Simulation summary

F-43m GaAs(100) on C2/c Ba2ZnO3(001) by r²SCAN+rVV10 with HSE06 band edges => hole barrier from GaAs into Ba2ZnO3 2.57 eV, electron barrier from Ba2ZnO3 into GaAs -0.59 eV
SrSi–Si (100) interface, with Al segregated at the interface by r²SCAN with HSE06 band edges (remark: this method failed its lab check) => φ_Bn 0.48 eV, φ_Bp 0.64 eV
film of Co (0001) on β-gallia-type Ga2O3 (100) by r²SCAN+rVV10 with HSE06 band edges => φ_Bn 0.62 eV
a-Hf0.9Er0.1O1.95–4H-SiC interface by r2SCAN (remark: a learned potential made the glass) => density of the insulating layer 9.007 g cm⁻³, insulator ε_∞ 4.079
LaxY1−xScO3 (x = 0.5)/SrxPb1−xTiO3 (x = 0.5) interface on Sr0.5Pb0.5TiO3(001) by a dielectric-dependent hybrid with spin–orbit coupling => hole barrier from La0.5Y0.5ScO3 into Sr0.5Pb0.5TiO3 -0.992 eV, theoretical energy gap of La0.5Y0.5ScO3 6.364 eV, theoretical energy gap of Sr0.5Pb0.5TiO3 2.560 eV
Ag3In–AlGaN2 (10-10) interface by r²SCAN with HSE06 band edges (remark: this method failed its lab check) => φ_Bn 2.07 eV, φ_Bp 2.11 eV
Yb3Si5 (10-10) grown on TaSi2 (0001) by r²SCAN+rVV10 => ideal work of separation 2.96 J/m², minimum distance across the interface d_min 2.43 Å, contact potential -0.11 eV
a-Al0.6Be0.4O1.11N0.12–4H-SiC interface by r2SCAN (remark: a learned potential made the glass) => density of the insulating layer 2.623 g cm⁻³, insulator ε_∞ 2.730
TiSi2 (010) [Cmcm] grown on LaNi2 (100) by r²SCAN+rVV10 => ideal work of separation 3.99 J/m², minimum distance across the interface d_min 2.21 Å, contact potential 1.81 eV
monolayer HfS2 on NiTe2 by r²SCAN+rVV10 with HSE06 band edges (remark: this method failed a lab check: a barrier's change between two contacts, against spectra) => φ_Bn 0.288 eV, φ_Bp 1.765 eV
1L-HfSe2 supported on In (001) by r²SCAN+rVV10 with HSE06 band edges (remark: this method failed a lab check: a barrier's change between two contacts, against spectra) => φ_Bn 0.214 eV, φ_Bp 0.922 eV
AgGaSe2 (110) covered by AgInS2 (110), coincidence cell 3 by HSE06 (remark: this method missed its lab check) => hole barrier from AgInS2 into AgGaSe2 -0.46 eV, electron barrier from AgGaSe2 into AgInS2 -0.40 eV
NbSi3 electrode on a-Al2O3 by r²SCAN with HSE06 band edges (remark: a learned potential made the glass; doubtful) => φ_Bp 4.335 eV
Pt-for-Ti substitution at the TiSi/Si interface, TiSi(010) ∥ Si(110), 1.59×10¹⁴ cm⁻² by r2SCAN (remark: another sort of site lies lower; a nearly equal site gives another shift; the contact is strongly strained; an idealized interface; this method failed its lab check) => energy change on moving the impurity from the main interface site to a substitutional site in the silicon interior 1.16 eV, energy change on moving the impurity from the main interface site to a substitutional site in the first silicon atomic layer -1.17 eV, energy for Ti-site substitution in the second TiSi atomic layer with respect to the main interfacial site 0.00 eV, energy relative to the main interface site (Ti site, third atomic layer of TiSi) 0.69 eV, relative energy (Ti site in bulk-like TiSi vs. main interface site) 0.91 eV
NbSi2–SiGe (100) interface by r²SCAN with HSE06 band edges => φ_Bn 0.70 eV, φ_Bp 0.34 eV
YB12–CdZnTe2 (001) interface by r²SCAN with HSE06 band edges (remark: this method failed its lab check) => φ_Bn 0.69 eV, φ_Bp 0.79 eV
film of Cu (111) on Mo5Si3 (101) by r²SCAN+rVV10 => ideal work of separation 3.46 J/m², work of adhesion (lesser of the work of separation and twice the metal surface energy) 3.46 J/m², vertical distance across the interface 1.81 Å
Imma Zn2SnO4(011) [spinel (111)] on P63/mmc K3As(10-10) by r²SCAN+rVV10 => ideal work of separation 1.44 J/m², minimum distance across the interface d_min 2.50 Å, dipole-induced potential shift at the interface 2.34 eV
HfPdSn (100) covered by Cu2CdGeTe4 (001) by r²SCAN+rVV10 with HSE06 band edges => hole barrier from Cu2CdGeTe4 into HfPdSn -0.08 eV, electron barrier from HfPdSn into Cu2CdGeTe4 -0.14 eV
a-P0.8Al0.2O2.3–GaN interface by dielectric-dependent PBE0 (remark: a learned potential made the glass) => theoretical band gap of the dielectric 9.455 eV
NiTe2 (0001) grown on CoB (001) by r²SCAN+rVV10 => ideal work of separation 1.68 J/m², minimum distance across the interface d_min 2.30 Å, contact potential -0.51 eV
ThGe (100) grown on Lu2Si2O7 (010) by r²SCAN+rVV10 => minimum distance across the interface d_min 2.49 Å, dipole-induced potential shift at the interface 1.91 eV
TaN (10-11) [P-62m] grown on LaH2 (111) by r²SCAN+rVV10 => ideal work of separation 2.06 J/m², minimum distance across the interface d_min 1.88 Å, contact potential 1.48 eV
Ag3Sn (100) grown on 4H SiC (10-10) by r²SCAN+rVV10 (remark: this method failed a lab check: work of separation) => ideal work of separation 2.14 J/m²
IrGe4 (10-10)/Y3TaO7 (110) interface by r²SCAN+rVV10 with HSE06 band edges (remark: this method failed a lab check: a barrier's change between two metals on one substrate) => φ_Bn 1.23 eV, φ_Bp 3.83 eV
YZn–diamond (110) interface by r2SCAN => interface energy E_int 3.38 J/m²
Au2Bi on AlGaN2(000-1) by r2SCAN => interface energy E_int 1.45 J/m²
RhPb2–AlSb (110) interface by r²SCAN with HSE06 band edges (remark: this method failed its lab check) => φ_Bn 0.91 eV, φ_Bp 0.66 eV
NiSb–β-Ga2O3 (100) interface by r2SCAN => interface energy E_int 1.27 J/m²
Ge (110) covered by cubic CdS (110), coincidence cell 3 by r²SCAN+rVV10 with dielectric-dependent hybrid r²SCAN band edges (remark: this method missed its lab check) => hole barrier from CdS into Ge -2.39 eV, electron barrier from Ge into CdS -0.40 eV [expt.: the interface of Ge with CdS: valence band offset = 1.75 eV (in size, amorphous Ge on cleaved CdS, photoemission), conduction band offset = 0 eV (in size, amorphous Ge on cleaved CdS, photoemission)]
film of Pd (111) on BaO (110) by r²SCAN+rVV10 => vertical distance across the interface 2.32 Å
amorphous ScTaO4 on 4H-SiC by dielectric-dependent PBE0 (remark: a learned potential made the glass) => theoretical band gap of the dielectric 5.743 eV